crystal  space group  system  functional  remark  result
Sr2TiZrO6  P4/mmm  -  PBE  doubtful  hole eff. mass (directional harmonic avg.) 1.315 m0
AgLiCl2  R-3m  -  PBEsol  -  hole eff. mass (directional harmonic avg.) 0.964 m0
KLaZr2O6  Pmma  -0.75% biaxial strain in the (001) plane  PBE  doubtful  hole eff. mass (directional harmonic avg.) 2.568 m0
Ga3AlSbPAs2  Pm  +1.5% biaxial strain in the (001) plane  PBEsol  doubtful  hole eff. mass (directional harmonic avg.) 0.285 m0
Ga$_4$Se$_3$S  P3m1, no. 156  sheared by +2.4% between the [11$\bar{2}$0] and [0001] axes  r²SCAN+D3(BJ)  -  hole eff. mass (directional harmonic avg.) 0.366 m0; strain energy per atom 0.389 meV per atom; tangential stress 0.225 GPa
KCdF$_3$  Pm$\bar{3}$m, no. 221  same cell size and shape as KZnF$_3$  PBE  doubtful  hole eff. mass (directional harmonic avg.) 0.863 m0
Li2GaBO4  C2/m  -  PBEsol  doubtful  hole eff. mass (directional harmonic avg.) 2.498 m0
Al$_6$MoO$_{12}$  R$\bar{3}$, no. 148  -  LDA  doubtful  hole eff. mass (directional harmonic avg.) 0.995 m0